First-principles data

Calculations on a neutral Hf interstitial in Hf2CSi [P63/mmc] (32-atom cell, from the pure elements) with PBEsol (remark: doubtful) yield a formation energy of 1.77 eV.
Calculations on a substitutional gallium impurity at the aluminum site (Ga_Al) in AlNi2Nb [P63/mmc] (1 in every 8 substituted) with r²SCAN yield a substitution energy of 0.28 eV.
Experiment gives bulk YGe (Cmcm) a band gap of 0 eV (metallic, no gap). Calculations on the (1 0 0) surface of CrB-type YGe (t_film = 4.2 Å) with PBEsol+D3(BJ) yield a calculated band gap of 0.00 eV.
Calculations on a substitutional bismuth impurity at the zinc site (Bi_Zn) in SnZnTl2Se4 [I-42m] (1 in every 4 substituted) with r²SCAN yield a substitution energy of 2.08 eV.
With HSE06, we obtain for the (100) surface of TlNbOF4 [C2] (13.9 Å film) an electron affinity of 3.92 eV.
Calculations on the (010) surface of Y2ScIn3Se6 [C2/m] (6.0 Å film) with HSE06 yield a surface energy of 0.69 J/m².
With r2SCAN+SOC, we obtain for Ag8Sc [I4/mmm] a volume of 17.7 Å³ per atom.
Calculations on a substitutional cadmium impurity at the copper site (Cd_Cu) in CuZr2S4 [I41/amd] (1 in every 4 substituted) with PBEsol yield a density of states within about 0.4 eV of the Fermi level of 0.404 states/eV per atom.
With MACE-MPA-0 (machine-learned potential), we obtain for a neutral tungsten vacancy (V_W) in CuWTi2 [P4/mmm] (32-atom host supercell, chemical potentials taken from the elemental phases) a formation energy of 1.89 eV.
With r²SCAN, we obtain for the (1 0 0) surface of PdV5 [C2/m] (t_film = 8.9 Å) a work function of 4.00 eV.
Calculations on a 2D sheet of MnS2O6F2 [P-3] (3-layer slab) with r2SCAN+D3(BJ) yield a magnetic moment of 0.45 μB per atom.
With MACE-MPA-0+D3(BJ) (machine-learned potential), we obtain for In3Al2P5 [C2] (remark: without LO-TO splitting) a highest zone-center phonon of 422 cm⁻¹.
With HSE06, we obtain for InNi5 [Cmmm] a density of states within about 0.2 eV of the Fermi level of 0.274 states/eV per atom, a spin polarisation near the Fermi level of -11.05 % and a largest spin moment on one atom of 0.847 μB.
With r2SCAN+SOC, we obtain for a substitutional lead impurity at the silver site (Pb_Ag) in a sheet of AuAgCl4 (1 in every 6 substituted) a work function of 5.91 eV.
With GAM, we obtain for a neutral Pt vacancy (site 3 of 3) in La2Pt4AlSi3 [C222] (30-atom cell) a density of states within about 0.4 eV of the Fermi level of 0.621 states/eV per atom.
With r2SCAN+rVV10, we obtain for a substitutional iron impurity at the nickel site (Fe_Ni) in ZnNiRhSc [F-43m] (1 in every 8 substituted) a substitution energy of 1.38 eV.